With r²SCAN, we obtain for Pd16S7 (space group I-43m) a shear modulus G of 34.5 GPa, a Young's modulus (Y) of 95.9 GPa, a ν of 0.39, a ρ of 8.82 g cm⁻³, a bulk modulus of elasticity of 143 GPa and a universal anisotropy index A^U of 0.30.

Calculations on Ga2Ni3Hf (space group P6_3/mmc) with r²SCAN yield a shear modulus G of 72.3 GPa, a Young's modulus (Y) of 190 GPa, a ν of 0.32, a ρ of 10.2 g cm⁻³, a bulk modulus of elasticity of 173 GPa and a universal anisotropy index A^U of 0.07.

With r²SCAN, we obtain for In5LaBa4 (space group P4/mmm) a shear modulus G of 15.7 GPa, a Young's modulus (Y) of 39.7 GPa, a ν of 0.26, a ρ of 5.63 g cm⁻³, a bulk modulus of elasticity of 27.7 GPa and a universal anisotropy index A^U of 1.8.

With r²SCAN, we obtain for Zn2OSe (space group I-42d) a shear modulus G of 35.5 GPa, a Young's modulus (Y) of 94.9 GPa, a ν of 0.34, a ρ of 5.71 g cm⁻³, a bulk modulus of elasticity of 98.1 GPa and a universal anisotropy index A^U of 1.3.

Calculations on Pb4IF7 (space group Cmcm) with r²SCAN yield a shear modulus G of 16.9 GPa, a Young's modulus (Y) of 44.7 GPa, a ν of 0.33, a ρ of 7.90 g cm⁻³, a bulk modulus of elasticity of 41.7 GPa and a universal anisotropy index A^U of 0.46.

With r²SCAN, we obtain for antiperovskite Li3OBr a shear modulus G of 40.1 GPa, a Young's modulus (Y) of 96.1 GPa, a ν of 0.20, a ρ of 3.14 g cm⁻³, a bulk modulus of elasticity of 53.3 GPa and a universal anisotropy index A^U of 0.34.

With r²SCAN, we obtain for BaScO3 (space group Pm-3m) a shear modulus G of 50.1 GPa, a Young's modulus (Y) of 133 GPa, a ν of 0.33, a ρ of 5.25 g cm⁻³, a bulk modulus of elasticity of 127 GPa and a universal anisotropy index A^U of 0.86.

With r²SCAN, we obtain for Pd6MgSi4 (space group P-6m2) a shear modulus G of 40.9 GPa, a Young's modulus (Y) of 113 GPa, a ν of 0.39, a ρ of 7.84 g cm⁻³, a bulk modulus of elasticity of 163 GPa and a universal anisotropy index A^U of 2.3.

With r²SCAN, we obtain for TiNbB4 (space group I-4m2) a shear modulus G of 249 GPa, a Young's modulus (Y) of 578 GPa, a ν of 0.16, a ρ of 5.76 g cm⁻³, a bulk modulus of elasticity of 285 GPa and a universal anisotropy index A^U of 0.06.

Calculations on AuPdRhZr (space group Pmmm) with r²SCAN yield a shear modulus G of 88.2 GPa, a Young's modulus (Y) of 230 GPa, a ν of 0.31, a ρ of 12.7 g cm⁻³, a bulk modulus of elasticity of 197 GPa and a universal anisotropy index A^U of 0.32.

With r²SCAN, we obtain for PtIr3 (space group R-3m) a shear modulus G of 176 GPa, a Young's modulus (Y) of 452 GPa, a ν of 0.28, a ρ of 22.1 g cm⁻³, a bulk modulus of elasticity of 346 GPa and a universal anisotropy index A^U of 0.20.

Calculations on ZnCoY (space group C2/m) with r²SCAN yield a shear modulus G of 28.0 GPa, a Young's modulus (Y) of 75.7 GPa, a ν of 0.35, a ρ of 6.55 g cm⁻³, a bulk modulus of elasticity of 84.4 GPa and a universal anisotropy index A^U of 0.99.